tetragonal Al<sub>3</sub>CuRh<sub>2</sub> (P4/mmm) | DFT (PBEsol) (remark: without LO-TO splitting) | maximum zone-center phonon frequency (no LO-TO splitting): 377 cm^-1